DFT results

Q: What does G₀W₀@r²SCAN give for Bi2InO6 (space group P4_2/mnm)?
A: The G0W0/r2SCAN relative band narrowing at E_F is -7 %, the r2SCAN+G0W0 occupied QP bandwidth is 7.48 eV and the G_0W_0(r²SCAN) QP spectral weight Z at the Fermi energy is 0.61.

Q: What does r²SCAN give for Ga4OSe4 (space group Cm)?
A: The ΔH_f is -0.90 eV atom⁻¹.

Q: What does r²SCAN give for polonium trioxide (PoO3) (space group R-3c)?
A: The V/N is 13.6 Å^3/atom.

Q: What does r²SCAN give for HfP2O7 (space group P212121)?
A: The V/N is 14.8 Å^3/atom.

Q: What does r²SCAN give for cubic perovskite CaCoH3?
A: The V/N is 8.8 Å^3/atom.

Task: estimate the r²SCAN result for CuAu2Zn3 (space group P-3m1).
Answer: density 12.29 g/cm^3, energy relative to the most stable decomposition products 17 meV atom⁻¹, energy of cohesion 2.68 eV atom⁻¹ and Fermi-level density of states 0.23 per eV per atom

Task: estimate the HSE06+D3 result for Na4SrSb2 (space group R-3m).
Answer: V/N 27.4 Å^3/atom

Q: What does Boltzmann equation in PET-MAD, on a structure that the potential relaxed and DFT didn't give for MgZnAsI (space group P-3m1) (temperature: 300)?
A: The thermal-conductivity-weighted median phonon mean free path at 300 K from the BTE with a machine-learning interatomic potential is 13.8 nm.

Q: What does GW (G₀W₀@r²SCAN) give for Tl4Ge8S3 (space group P-3m1) (start: r²SCAN)?
A: The theoretical band gap E_g is 0.82 eV.

Task: estimate the r²SCAN+rVV10 result for Cs2NaSb (space group R3m).
Answer: V/N 43.5 Å^3/atom

Q: What does phonons alone in PBEsol, at 300 K give for NaSc2Te4 (space group P2/m)?
A: The electron mean free path at 300 K is 8.8 nm.

Q: What does AMSET (on r²SCAN's bands) give for PtSiS3 (space group C2/m) (wavelength: 355, thickness: 2000, diameter: 50, bias: 3, gap: HSE06, bands: semilocal)?
A: The photodiode electron mobility μ_n is 218.5 cm²/Vs and the photodiode hole mobility μ_h is 34.5 cm²/Vs.

Q: What does Boltzmann equation in r²SCAN, with K's mass set to 23 give for ordered KGa0.5Al0.5Sn2 (space group P2_1) (temperature: 300, mass of: K, mass: 23.0)?
A: The orientation-averaged phonon thermal conductivity at 300 K from the Boltzmann transport equation using r²SCAN and a modified mass for one element is 1.46 W/(m K), the lattice thermal conductivity along the most conductive direction at 300 K (BTE, r2SCAN, atomic mass of one element changed) is 1.58 W/(m K), the lattice thermal conductivity along the least conductive direction at 300 K (BTE, r2SCAN, one element's atomic mass modified) is 1.33 W/(m K), the lattice thermal conductivity anisotropy κ_max/κ_min at 300 K with one element's mass changed (BTE, r2SCAN) is 1.19, the r2SCAN BTE isotope-pure κ_ph at T = 300 K, averaged over directions, with one element assigned a different mass is 1.47 W/(m K) and the mean relative phonon linewidth at 300 K (BTE, r2SCAN, one element's mass changed) is 2.51 %.

Task: estimate the r²SCAN, from the optical spectrum result for LuAu3In2 (space group P-3m1).
Answer: conduction-electron plasma energy 5.75 eV

Q: What does r²SCAN give for TiSiS (space group P4/nmm)?
A: The V/N is 14.9 Å^3/atom.

Q: What does r²SCAN+rVV10 give for the (111) surface of Sc2MgAl5 (space group P4/mmm)?
A: The surface energy is 1.62 J/m².

Task: estimate the r²SCAN result for the (21-30) surface of wurtzite CdTe (space group P63mc).
Answer: surface energy 0.24 J/m²

Q: What does r²SCAN+U give for MnPdO4 (space group P2/m)?
A: The density is 6.33 g/cm^3 and the energy relative to the most stable decomposition products is 29 meV atom⁻¹.

Q: What does r²SCAN give for Nb3N4 (space group Pm-3m)?
A: The width of the transparency window above the lowest plasmon is 0.00 eV, the spectral width of the hyperbolic region is 0.00 eV, the chroma √(a*² + b*²) is 17, the perceptual lightness L* is 78, the red–green coordinate a* is -15 and the colour coordinate b* is 8.

Task: estimate the r²SCAN with the gap of HSE06, with independent particles result for ScHf2Ir2PtSnBiTe (space group Imm2).
Answer: imaginary part of the film's refractive index at 365 nm 2.48 and film refractive index at 365 nm 4.01

Task: estimate the r²SCAN result for Cd2PI (space group P2_12_12_1).
Answer: shear modulus μ 8 GPa and elastic modulus 21 GPa

Q: What does r²SCAN give for W2MnB2 (space group Immm)?
A: The maximum local magnetic moment is 2.00 Bohr magnetons, the μ_0M_s is 0.46 T, the magnitude of the spin polarisation P at the Fermi energy is 3 % and the FM stabilisation energy against the most favourable competing order is 11.3 meV per magnetic atom.

Task: estimate the r²SCAN+rVV10 result for the (101) facet of silver dichloride (AgCl2) (space group I4_1/amd).
Answer: surface energy 0.22 J/m²

Q: What does r²SCAN+rVV10 give for Y2HfS5(103) surface (space group Pnma)?
A: The surface energy is 0.89 J/m².

Task: estimate the r²SCAN result for Cu6Zn6Ge(001) surface (space group I4/mmm).
Answer: WF 4.94 eV

Q: What does r²SCAN+U give for MgFeScO4 (space group R3m)?
A: The shear modulus μ is 69 GPa and the elastic modulus is 182 GPa.

Task: estimate the r²SCAN+rVV10 with the gap of HSE06, with independent particles result for Lu2ZrS5 (space group C2/m).
Answer: largest principal refractive index in the long-wavelength limit 2.66 and Wemple–DiDomenico oscillator energy 4.9 eV

Task: estimate the r²SCAN+rVV10 result for ordered CsSb0.5As0.5 (space group P2_12_12_1).
Answer: ΔH_f -0.60 eV atom⁻¹

Task: estimate the r²SCAN result for LiBa2UO4N (space group P4/mmm).
Answer: V/N 16.4 Å^3/atom

Q: What does r²SCAN give for hexagonal niobium diboride?
A: The V/N is 9.2 Å^3/atom.

Q: What does r²SCAN give for cubic spinel zinc thioaluminate(100) surface?
A: The surface energy is 0.65 J/m².

Task: estimate the Meep, on r²SCAN with the gap of HSE06 result for silicon diselenide (SiSe2) (space group I-4) (gap: HSE06, wavelength: 193, period: 100, width: 30, height: 150).
Answer: polarization extinction ratio (PER) of the wire grid at 193 nm 44.8 dB and optical transmission through the wire-grid polarizer (WGP) at 193 nm 27 %